DFT results

Task: estimate the r2SCAN+D3(BJ) result for C10H4Sb2S2 [P21/c].
Answer: density 2.910 g/cm^3, mean nearest-neighbour distance 1.373 angstrom, a 3.402 angstrom, lattice parameter b 9.061 angstrom, c 16.13 angstrom and lattice angle β of the conventional cell 97.67 deg

Q: What does HSE06+D3 give for C2H6Hg [P21/c]?
A: The density is 3.788 g/cm^3, the mean nearest-neighbour distance is 1.204 angstrom, the a is 7.438 angstrom, the lattice parameter b is 7.905 angstrom, the c is 7.831 angstrom and the lattice angle β of the conventional cell is 118.5 deg.

Task: estimate the r2SCAN result for AlGa6Mg [P4/mmm] (at 7.5 GPa).
Answer: density 6.152 g/cm^3 and ΔV/V0 -9.191 %

Task: estimate the r2SCAN result for Cu3Ni3Hf2 [R32].
Answer: density 11.25 g/cm^3, mean nearest-neighbour distance 2.461 angstrom, a 7.034 angstrom, c 7.477 angstrom and average of the 12 shortest interatomic distances from the Hf site 2.684 angstrom

Q: What does PBEsol give for SrSiVSbO8 [P3]?
A: The density is 4.453 g/cm^3, the mean nearest-neighbour distance is 1.831 angstrom, the a is 5.083 angstrom, the c is 6.940 angstrom and the average of the 4 shortest interatomic distances from the Sb site is 1.883 angstrom.

Q: What does r2SCAN give for Ga4AlSb2As3 [Imm2]?
A: The density is 5.100 g/cm^3, the mean nearest-neighbour distance is 2.525 angstrom, the a is 4.151 angstrom, the lattice parameter b is 4.154 angstrom, the c is 29.23 angstrom and the average of the 4 shortest interatomic distances from the Sb site is 2.616 angstrom.

Q: What does r2SCAN give for Ti3MoS6Se2 [C2/m]?
A: The density is 4.105 g/cm^3, the mean nearest-neighbour distance is 2.445 angstrom, the a is 11.88 angstrom, the lattice parameter b is 7.096 angstrom, the c is 6.849 angstrom and the lattice angle β of the conventional cell is 124.3 deg.

Task: estimate the r2SCAN result for AlCu2Mo [P4/mmm].
Answer: density 7.942 g/cm^3, mean nearest-neighbour distance 2.548 angstrom, a 2.771 angstrom, c 6.806 angstrom and average of the 12 shortest interatomic distances from the Mo site 2.722 angstrom